{"compound": "MoNi₂Si₂", "space_group": "P4/mbm", "method": "hybrid DFT (HSE06)", "density of states N(E) averaged over approximately EF ± 0.4 eV [states/eV per atom]": 0.114}
{"compound": "ZnMoO4", "space_group": "P21/c", "system": "(010) surface, 10.2 Å film", "method": "DFT (r2SCAN)", "ionization energy [eV]": 7.94}
{"compound": "SrRu₂P₂", "space_group": "I4/mmm", "system": "neutral interstitial boron, 25-atom simulation cell", "method": "DFT (r2SCAN)", "max. displacement of host atoms [Å]": 0.079}
{"compound": "ZrNbMn₄", "space_group": "P-3m1", "method": "DFT (r2SCAN)", "remark": "doubtful: the cells may be in different spin or electronic states, so their differences needn't come from the stated change", "bulk modulus B [GPa]": 89}
{"compound": "BaPtBi₃", "space_group": "P1", "system": "cesium incorporated on the barium sublattice, 1 out of 6", "method": "hybrid DFT (HSE06)", "density of states N(E) averaged over approximately EF ± 0.4 eV [states/eV per atom]": 0.417}
{"compound": "Cu₃Si₂", "space_group": "R-3m", "system": "neutral vacancy on the silicon sublattice, 35-atom simulation cell", "method": "r²SCAN+D4", "density of states N(E) averaged over approximately EF ± 0.4 eV [states/eV per atom]": 0.286}
{"compound": "LaYInGa(110)", "space_group": "F-43m", "system": "10.5 Å thin film", "method": "DFT (r2SCAN)", "E_vac − EF [eV]": 3.19}
{"compound": "Hf₆Zr₂Mn", "space_group": "P-62m", "method": "DFT (r2SCAN)", "cell parameter a [Å]": 8.252, "lattice parameter c [Å]": 3.246}